Q: What does HSEsol give for Ti3Sn (Pm-3m) (+1% uniaxial strain along [111])?
A: The calculated E_g is 0.0 eV.

Task: estimate the r2SCAN+rVV10 result for MnCo4Pd (P2/m).
Answer: formation energy from the elements 0.0 eV atom⁻¹

Q: What does RPA@r2SCAN give for YHCl2 (P63/mmc) (remark: doubtful: it includes the strain energy of another functional's geometry)?
A: The formation energy from the elements is -2.0 eV atom⁻¹.

Q: What does GGA-PBEsol give for NbCoPb (F-43m) (on the lattice of NbIrPb)?
A: The maximum spin magnetic moment on a single atom is 0.000 μB.

Task: estimate the r²SCAN result for NiGaGe (P4/nmm).
Answer: bulk resistivity at room temperature 18 μΩ·cm

Task: estimate the r²SCAN result for Mg2Zn3Al (R-3m) (-0.8% biaxial strain in the (0001) plane).
Answer: average volume per atom 17 Å3/atom

Q: What does optB88-vdW+SOC give for Ag2CuCoSr4N2 (I4/mmm, tetragonal)?
A: The DOS within ~0.2 eV of E_F is 0.489 states/eV per atom, the maximum spin magnetic moment on a single atom is 1.175 μB and the largest magnitude of the atomic orbital moment μ_L is 0.040 μB.

Q: What does HSE06+BSE give for Sr3Sc2O5Se (P4/mmm) (on the lattice of Sr3Sc2O5Te)?
A: The refractive index at 589 nm including excitonic effects is 2.245.